{"formula": "cubic PtSi₂", "sg": "No. 225", "xc": "MACE-MPA-0 (machine-learned potential)", "volume [Å³ per atom]": 16}
{"formula": "Fe10SiGe", "sg": "C2/m", "xc": "GGA-PBEsol", "energy of mixing from Fe5Si and Fe5Ge in the P-3m1 structure [meV/atom]": 0.777, "Poisson's ratio (Hill average)": 0.321, "longitudinal speed of sound in a polycrystal [km/s]": 6.426, "transverse speed of sound in a polycrystal [km/s]": 3.298, "elastic Debye temperature [K]": 496.0}
{"formula": "cubic YWF₆", "sg": "No. 225", "xc": "GGA-PBEsol", "lowest optical phonon at the zone centre (negative if imaginary) [cm⁻¹]": 58.99}
{"formula": "rock-salt NaBr", "case": "-1% axial strain in the [110] direction", "xc": "PET-OMAD-S+D3(BJ) (machine-learned potential)", "energy relative to the unstrained cell [meV/atom]": 0.234, "uniaxial stress, positive in tension [GPa]": -0.307}
{"formula": "tetragonal Ta₄Cr₃RuN₄", "sg": "No. 107", "xc": "mBEEF", "energy of mixing from TaCrN and TaRuN in the P4/nmm structure [meV/atom]": 3.427}
{"formula": "Sr2HfZrO6", "sg": "Cm", "xc": "r2SCAN+D3(BJ)-ATM", "highest zone-centre vibration of the computed cell [cm⁻¹]": 663.0, "energy of mixing from SrZrO3 and SrHfO3 in the C2/m structure [meV/atom]": 0.198}
{"formula": "alpha-Zr", "xc": "rev-vdW-DF2", "density of states within about 0.4 eV of the Fermi level [states/eV per atom]": 1.192}
{"formula": "orthorhombic RbPSe₃", "sg": "No. 71", "xc": "SCAN+rVV10", "remark": "doubtful", "electron effective mass [electron masses]": 0.81}